Simulation summary

## CdMg2ZnS4 in P3m1, P3m1 atomic arrangement with 10% mixed pairs
DFT-r2SCAN results
E_rel (reference: P3m1 ordering, 20% unlike pairs): 1.020 meV/atom

## MgCd2HgTe4 in P3m1, P3m1 atomic arrangement with 40% mixed pairs
DFT-PBEsol results
E_rel (reference: P3m1 ordering, 20% unlike pairs): -0.930 meV/atom

## Ga4NP2As in P3m1, P3m1 order with 10% unlike pairs
DFT-PBEsol results
E_rel (reference: P3m1 ordering, 20% unlike pairs): -0.819 meV/atom

## In2Ga3Al3As8 in P3m1, P3m1 atomic arrangement with 30% mixed pairs
GFN1-xTB (tight binding) results
E_rel (reference: P3m1 ordering, 20% unlike pairs): 17.17 meV/atom

## Ta2TiSi2C5 in P3m1, P3m1 atomic arrangement with 40% mixed pairs
PET-OMAD-S (machine-learned potential) results
E_rel (reference: P3m1 ordering, 20% unlike pairs): 60.49 meV/atom

## Hf2ZrSiC4 in P3m1, P3m1 atomic arrangement with 10% mixed pairs
rVV10 results
remark: doubtful: it includes the strain energy of another functional's geometry
E_rel (reference: P3m1 ordering, 20% unlike pairs): 0.057 meV/atom

## Y2H2BrI3 in P-3m1, P-3m1 atomic arrangement with 20% mixed pairs
rev-vdW-DF2 results
E_rel (reference: P3m1 ordering, 20% unlike pairs): 0.074 meV/atom

## Hf2TiSiC4 in P3m1, P3m1 atomic arrangement with 10% mixed pairs
DFT-PBEsol results
E_rel (reference: P3m1 ordering, 20% unlike pairs): -42.35 meV/atom